Computed values

| formula | space group | method | result |
|---|---|---|---|
| C13H12O3 | P2_1 | r²SCAN+rVV10 | nearest neighbours (H–O) 0.98 Å; nearest neighbours (C–H) 1.08 Å; nearest neighbours (C–O) 1.23 Å; nearest neighbours (C–C) 1.34 Å |
| PdPtSb | P4/nmm | r²SCAN | computed band gap with spin-orbit coupling 0.00 eV |
| CsTaS3 | P6_3mc | r²SCAN+rVV10 | volume 27 Å³/atom |
| TiOsSi | Ima2 | r²SCAN | nearest neighbours (Os–Si) 2.41 Å; nearest neighbours (Ti–Si) 2.61 Å |
| Sr3Au2Al3 | Cmcm | r²SCAN | nearest neighbours (Au–Al) 2.61 Å; nearest neighbours (Sr–Al) 3.23 Å; nearest neighbours (Sr–Au) 3.33 Å |
| Cs3ThU3Se8 | R-3m | r²SCAN+rVV10 | computed band gap with spin-orbit coupling 0.00 eV |
| CrNi14Ga | P4/mmm | r²SCAN | electrons per atom (filled shells, Ga 4p) 2.7; band centre from the Fermi level (filled shells, Ga 4p) -4.48 eV |
| BaRh3In2 | P6/mmm | r²SCAN | electrons per atom (filled shells, In 5p) 2.1; band centre from the Fermi level (filled shells, In 5p) -2.86 eV |